First-principles data

[r2SCAN+U] rhombohedral Co₂FeGeO₆ [R3, no. 146]: computed minimum vertical gap between the valence and conduction bands = 2.20 eV
[r²SCAN] orthorhombic BaGe₂O₅ (barium digermanate) [Cmce, no. 64]: single-crystal elastic constant C44 = 38.7 GPa, single-crystal elastic constant C55 = 42.2 GPa, single-crystal elastic constant C66 = 78.1 GPa